PET-OMat-S (machine-learned potential) run on CuAu-ordered AlGaN2 (space group P-4m2) finished: alloy formation enthalpy from the F-43m parent compounds GaN and AlN = 1.530 meV per atom
GGA-PBE run on AlGa3N4 (space group P-43m) (remark: doubtful: it includes the strain energy of another functional's geometry) finished: alloy formation enthalpy from the F-43m parent compounds GaN and AlN = 1.774 meV per atom